Calculated properties

We ran r²SCAN+SOC on rhombohedral Lu2N in R-3m (in the unit cell of Sc2N) and found that its electronic density of states near the Fermi level (within about 0.2 eV) is 0.510 states/eV per atom and its mean Fermi velocity ⟨v_F⟩ is 4.230 10⁵ m/s.
We ran TASK on RbLiCd3O4 in Cm and found that its electron effective mass m* is 0.33 m0.